Simulation summary

[r2SCAN ΔSCF on r2SCAN+rVV10 geometries] bare MgO(100), C atom (bonded to 2 H, C and Zn; one of 2 alike) of intact adsorbed ZnEt2, coverage 0.71 per nm² (remark: its lab check passed, but had no case like this): BE(C 1s) relative to E_vac of the surface prior to adsorption (single-line experimental calibration) = 288.07 eV
[HSE06 ΔSCF on r2SCAN geometries] amorphous-phase InGaZnO4, O atom (neighbours Ga at 1.84 Å (which has 4 O), Zn at 1.89 Å (4 O), Zn at 1.89 Å (4 O); 2.3 Å from the defect) at an O vacancy holding one H (charge -1; as H on metal; the missing O was bonded to 1 In, 1 Ga and 2 Zn; nearest metals Ga at 1.7 Å, Zn at 2.0 Å, Zn at 2.4 Å, In at 3.1 Å and Ga at 3.2 Å) (remark: not checked against measurements; a learned potential made the glass; it may ionize in a larger cell; metals trap two of the electrons, and in HSE06 such forms are almost never as stable as charge +1; without the cell's charged background, about 0.2 eV higher per unit of positive charge): XPS chemical shift ΔEb of the O 1s level relative to its mean in the defect-free film = -1.04 eV
[BEEF-vdW on rescaled rev-vdW-DF2 geometries] P in place of one Ni atom 0.7 Å below the Ni-terminated δ-Ni2Si(100) surface, axes b < a < c (remark: the same calculation in rev-vdW-DF2 missed its lab check on pure metals): impurity segregation energy, E(this site) − E(same site type 3.8 Å deep) = -0.71 eV
[B3LYP-D4/C-PCM] the third transition state in the aqueous cleavage of the Ge-Ge bond of Ge(GeH3)(SiH3)(OH)-GeH3 (a cluster model of SiGe) by HF2⁻, 3 further explicit waters, etchant at 1 mol/L, direct path with no adduct; at this point: 2 H transfers: Ge–Ge distance to the leaving group = 4.384 Å, modulus of the imaginary frequency ωi = 244 1/cm
[HISS] O-site N in amorphous Ga-Zn mixed oxide ([Ga]:[Zn] = 2:1), O site originally coordinated by three Ga atoms at 1.89, 1.93 and 1.96 Å (remark: a learned potential made the glass; not checked against measurements, and a related check on crystals missed; one site in one model; includes a lasting rearrangement of the glass): Ec − ε(1-/1+) = 1.99 eV, ε(1-/1+) − Ev = 1.71 eV
[transition-state theory on HSE06-D3(BJ)//r2SCAN+rVV10] α-cristobalite SiO2(101) terminated by 4.9 non-geminal single silanol groups per nm², reaction O-WF5* + BEt3 → O-WEtF4* + BEt2F (ligand swap with a co-reactant; following O-H* + WF6 → O-WF5* + HF; the grafted W is bonded to one O of the surface), A = 1.63 nm² per surface cell (remark: not checked against measurements): log10(k/s⁻¹) from the adsorbed state at 100 °C = -8.4, log10(k/s⁻¹) from the adsorbed state at 200 °C = -4.3, log10(k/s⁻¹) from the adsorbed state at 300 °C = -1.6, log10(k/s⁻¹) from the adsorbed state at 400 °C = 0.2
[r2SCAN+rVV10] Sb substituting for S in free-standing monolayer 1T-HfS2 (remark: not checked against measurements): ΔHf for q = 0 with solid Sb and α-S as reservoirs = 3.58 eV
[r2SCAN on HSE06 geometries] 4H-SiC (P63mc), O on C's site next to O on C's site, 4H polytype, charge +1, spin 1/2, on the hexagonal site of C and the hexagonal site of C, about C1 symmetry, nucleus: Si with 1 O at 1.68 Å, 2 C at 1.87 to 1.88 Å and 1 Si at 2.36 Å, 3.06 Å from the atom with the most spin (remark: this charge is never the stable one): net spin within the atom's Voronoi cell = 0.083 electrons
[scalar-relativistic CCSD(T)] free pair of neutral gallium and tungsten atoms, lowest state found, impact parameter b = 0, vs. Ecm (remark: not checked against measurements; lacks spin-orbit coupling, which matters here): turning-point distance for a collision energy of 1 eV = 1.969 Å, turning-point distance for a collision energy of 3 eV = 1.850 Å, turning-point distance for a collision energy of 30 eV = 1.386 Å, turning-point distance for a collision energy of 100 eV = 1.116 Å
[r2SCAN] interstitial Na atom in fluorinated silicate glass (SiOF) containing 7% F, electron chemical potential at midgap (remark: not checked against measurements; the glass is a bond-switching model): preferred charge state = 1 e
[optB88-vdW//rev-vdW-DF2] surface reaction between RuOF4* and BH2* giving RuOF3* and BH2F* on ruthenium (0001) (remark: the same calculation in rev-vdW-DF2 missed its lab check): activation energy relative to the separately adsorbed reactants = 0.59 eV
[r2SCAN+rVV10 with HSE06 band edges] zinc blende gallium antimonide (F-43m), Ru incorporated on the Ga sublattice, under the most favourable growth conditions for the dopant, Δμ_Ru = -0.71 eV and Δμ_Ga = -0.33 eV relative to the elemental phases (remark: an unsure finite-size correction; not checked against measurements): ΔEf(q = +1) with the Fermi energy at the VBM = 2.17 eV, ΔEf(q = 0) with the Fermi energy at the VBM = 2.44 eV, defect formation energy E^f for a mid-gap Fermi level = 2.44 eV
[PBE0-D3(BJ)//ωB97X-D3(BJ)] gaseous NbOCl, name: chlorooxoniobium (remark: the singlet is spin-contaminated, so the true gap is probably about twice this): singlet–triplet splitting ΔEST (singlet minus triplet, no ZPE) = 0.30 eV
[PBE0-D3(BJ)] the gas-phase reaction Fe(mmp)2 → Fe(mmp) + mmp, mmp: 1-methoxy-2-methyl-2-propoxo (remark: not checked against measurements): bond-breaking enthalpy at 298 K = 423.3 kJ mol⁻¹, reaction entropy change at 298 K, 1 bar = 208 J/(mol K)
[DD-PBE0 on HSE06 geometries] monoclinic hafnia, Sn incorporated on the Hf sublattice, charge -1, spin 1/2, about C1 symmetry, nucleus: Sn with 6 O at 2.06 to 2.37 Å, part of the defect and with the most spin (remark: this charge is never the stable one): net spin within the atom's Voronoi cell = 0.407 electrons
[ωB97X-D3(BJ)] post-reaction complex of the silylation RhCl(CO)2 + Si2H6 → Rh(SiH3)(CO)2 + SiH3Cl in the gas phase, multiplicity: singlet: Rh–Cl distance (bond broken in the reaction) = 3.30 Å, Mayer bond order of the reaction's scissile Rh–Cl bond = 0.08, breaking Si–Si bond length = 4.34 Å, MBO of the breaking Si–Si bond = 0.03, Rh-Si bond distance (bond that forms during the reaction) = 2.42 Å, Mayer bond order of the new Rh–Si bond made by the reaction = 0.84
[ωB97M-V/SMD//B3LYP-D4 with no outer waters] aqueous [PdCl(OH)(H2O)2], square planar, singlet: E(HOMO) = -9.478 eV, E_LUMO (possibly a diffuse state) = -0.121 eV, continuum solvation free energy ΔG_solv = -123.1 kJ mol⁻¹, net dipole moment = 10.42 D
[rev-vdW-DF2 with spin-orbit coupling] single GaS sheet on a polar monolayer Ga2S3 substrate of the α-In2Se3 structure type, 1×1 overlayer on a 1×1 polar substrate strained to fit, tetrahedral side up, substrate P↑ (toward GaS) (remark: not checked against measurements): valence band maximum at 0.31 of the way from Γ to M relative to the upper vacuum level = -5.512 eV, layer 1 character of the valence-band maximum (bottom layer = 1) = 100 %, layer 2 character of the valence-band maximum (bottom layer = 1) = 0.00 %, conduction band edge at Γ with respect to the vacuum level above the slab = -4.051 eV, layer-resolved CBM weight (layer 1, numbered bottom to top) = 32 %, layer-resolved CBM weight (layer 2, numbered bottom to top) = 68 %
[RPBE ΔSCF on r2SCAN+rVV10 geometries] bare TiN(100), C atom (bonded to H, N and 2 C; one of 2 alike) of intact adsorbed SiH3(NiPr2), coverage 0.86 per nm² (remark: not checked against measurements; the hole is probably overscreened in this small cell): core-level C 1s binding-energy shift (relative to C bonded to H, N and 2 C in gaseous SiH3(NiPr2), after adding the adsorbate-free surface's work function) = -1.99 eV
[LC-ωPBE-D3(BJ)/SMD//B3LYP-D4] aqueous Si-Si bond oxidation reaction Si(SiH3)2(OH)-SiH3 + Br2 (cluster model of silicon), 3 extra explicit waters, c(etchant) = 1 mol/L, oxidation in one step (remark: this method missed its lab check; the change with temperature is unreliable): common logarithm of the transition-state theory (TST) rate per bond per second in 1 molar etchant at 80 °C = -2.1
[transition-state theory on rev-vdW-DF2//r2SCAN+rVV10] pristine NiSi(010) in the Pnma setting, where b is the smallest lattice parameter, reaction HfCl4 → HfCl3* + Cl* at a full inhibitor layer of butanethiol (bound by BuSH → C4H9S* + H*; 4.4 per nm²), in-plane cell area 1.13 nm², pressure of the gas 10 Pa (remark: not checked against measurements; from a constrained structure, not a true saddle; the slab has a lower form; with estimated vibrations): log10 k_fwd (k_fwd in s⁻¹, adsorbed reactant) at 250 °C = 2.2
[PBE0-D3(BJ)] gaseous Si(CH3)3(OCH(CH2N(CH3)2)(CH3)): d_min(C-H) = 1.090 Å, longest C–H bond distance = 1.10 Å, r_min(C–C) = 1.510 Å, upper end of the C-C bond length range = 1.52 Å, C-O bond length = 1.41 Å, d_min(C-N) = 1.440 Å
[B2GP-PLYP-D3(BJ)//ωB97X-D3(BJ)] gaseous Rh(iPr-amd)⁻, quartet, anion of: (N,N'-diisopropylacetamidinato)rhodium (remark: the doublet is spin-contaminated, so the true gap may differ much; a ground state's spin is unsure): ΔEel(quartet → doublet) = 0.12 eV
[RPBE + dilute-defect thermodynamics] CoSi (cobalt monosilicide) (P2_13), Si vacancy (remark: not checked against measurements; it's magnetic in only some functionals): effective defect formation energy in the stoichiometric compound at low temperature = 1.47 eV
[r2SCAN] H_i near the a-Al2O3/a-InGaZn4O7 interface, amorphous InGaZn4O7 layer, 4.4 Å away from interface 2, bonded to 1 oxygen when the charge is +1, and to 1 indium and 1 zinc when it is -1 (remark: one site in one model; one charge is only metastable; the glass itself may hold the carrier; its depth differs with its charge; the same calculation in HSE06 missed its lab check): defect level (+1/-1) above EV of a-InGaZn4O7 = 2.10 eV
[rev-vdW-DF2] reaction Ni(tmeda)Cl2* → Ni(CH3N(CH2)CH2CH2N(CH3)CH3)Cl2* + H* on Al/Ni-terminated NiAl(110) precovered with 12.2 Al per nm², 1.64 nm² cell, tmeda: tetramethylethylenediamine (remark: this method missed its lab check on clean surfaces' barriers; an adsorbed state may be short-lived; it may split as it lands; only an estimate, as no saddle converged): Ea from the adsorbed reactant = 0.77 eV
[a collision-limit estimate on PBE0-D3(BJ)] gas-phase reaction [AlMe2(OiPr)]2 → 2 AlMe2(OiPr) (remark: not checked against measurements): log₁₀ of the upper-bound high-pressure-limit rate coefficient in s⁻¹ at 200 °C = -6.8, log₁₀ of the upper-bound high-pressure-limit rate coefficient in s⁻¹ at 300 °C = -2.1, log₁₀ of the upper-bound high-pressure-limit rate coefficient in s⁻¹ at 400 °C = 1.2
[B2GP-PLYP-D3(BJ)//ωB97X-D3(BJ)] gas-phase dissociative ionization e⁻ + WCl5(OMe2) → WCl5⁺ + Me2O + 2 e⁻ (remark: not checked against measurements): thermodynamic threshold (T = 0 K) = 9.31 eV
[PBEsol] clean Si(111)-2×2 with adatoms, band of the twist of SiH2 bonded to Cl and Si (one mode per cell) at the reacting site after the step SiH2Cl2(g) → SiH2Cl* + Cl* (at an adatom and the nearest rest atom (bare Si and bare Si)), in-plane cell area of 1.5 nm² (remark: the product may have lower forms): band position (harmonic approximation) = 647 1/cm
[ωB97M(2)//PBE0-D3(BJ)] gas-phase reaction AlH2(Me-amd) → AlH + HMe-amd, HMe-amd: N,N'-dimethylacetamidine, Me-amd: N,N'-dimethylacetamidinate (remark: the same calculation in ωB97M-V missed its lab check on main-group barriers; the saddle lies below the separated products; a bond opens before this saddle, over an unknown barrier): transition-state enthalpy relative to reactants at 298 K, one step = 268.4 kJ mol⁻¹
[r2SCAN] RuAl (ruthenium aluminide) (Pm-3m), tensile loading in the [111] direction, uniaxial stress state (remark: run without spin, though a magnetic state lies lower at the highest stress): bond distance r_Ru–Al (bond with the largest elongation, ε_tensile = 12.5%) = 2.904 Å
[r2SCAN] Nb (niobium) (Im-3m), He interstitial at the (112) coherent twin boundary, translated along the interface relative to the ideal geometry: helium Bader net charge at the most energetically favourable site within the fault = -0.20 e, d_min(He–X) at the minimum-energy site in the fault, X = any neighbouring atom = 1.946 Å, QTAIM charge of He at a site remote from the fault = -0.20 e, shortest bond length of He in the bulk-like region away from the fault = 1.966 Å, ΔV_rel at a site remote from the fault plane = 6.4 Å³